| compound | symmetry | theory | result | experiment |
|---|---|---|---|---|
| Ca4Ni18Sr | R3m, no. 160 | r²SCAN | mass density 6.32 g/cm³; energy relative to the most stable decomposition products 51 meV/atom; atomization energy per atom 4.12 eV atom⁻¹; electronic density of states at the Fermi level N(E_F) 0.69 per eV per atom | - |
| MoN4Ti3 | Pm-3m, no. 221 | r²SCAN | mass density 6.37 g/cm³; energy relative to the most stable decomposition products 95 meV/atom; atomization energy per atom 6.35 eV atom⁻¹; electronic density of states at the Fermi level N(E_F) 0.56 per eV per atom | - |
| BaMg2N2 | P-3m1, no. 164 | r²SCAN | mass density 4.52 g/cm³; energy relative to the most stable decomposition products 79 meV/atom; atomization energy per atom 3.75 eV atom⁻¹ | - |
| Ca4Li4S5Si2 | P-3m1, no. 164 | r²SCAN | mass density 2.24 g/cm³; energy relative to the most stable decomposition products 33 meV/atom; atomization energy per atom 4.23 eV atom⁻¹ | - |
| Nd(OH)3 | P63/m | r²SCAN | mass density 4.84 g/cm³; energy relative to the most stable decomposition products -53 meV/atom | density = 4.88 g/cm³ |
| Bi3InO6 | Ia-3, no. 206 | r²SCAN | mass density 8.55 g/cm³; energy relative to the most stable decomposition products 108 meV/atom; atomization energy per atom 3.95 eV atom⁻¹ | - |
| Bi3Se4 | R-3m, no. 166 | r2SCAN+rVV10 | mass density 7.67 g/cm³; energy relative to the most stable decomposition products 75 meV/atom; atomization energy per atom 2.96 eV atom⁻¹; electronic density of states at the Fermi level N(E_F) 0.37 per eV per atom | - |
| CuGeO3 (copper germanate) | P-62m, no. 189 | r2SCAN+U+rVV10 | mass density 4.41 g/cm³; energy relative to the most stable decomposition products 85 meV/atom | CuGeO3 (Pmma): density = 5.11 g/cm³ |
| La4O21Ta4TiTl6 | P4/m, no. 83 | r²SCAN | mass density 7.10 g/cm³; energy relative to the most stable decomposition products 106 meV/atom; atomization energy per atom 6.15 eV atom⁻¹ | - |
| C4Hf3Nb | Cmmm, no. 65 | r²SCAN | mass density 11.57 g/cm³; energy relative to the most stable decomposition products 1 meV/atom; atomization energy per atom 8.02 eV atom⁻¹; electronic density of states at the Fermi level N(E_F) 0.19 per eV per atom | - |
| Zn3Ga2Sn2SiN8 | Pc | r²SCAN | mass density 6.13 g/cm³; energy relative to the most stable decomposition products 18 meV/atom; atomization energy per atom 4.16 eV atom⁻¹ | - |
| GeTi2 | I4/mmm, no. 139 | r²SCAN | mass density 5.72 g/cm³; energy relative to the most stable decomposition products 24 meV/atom; atomization energy per atom 5.06 eV atom⁻¹; electronic density of states at the Fermi level N(E_F) 0.68 per eV per atom | - |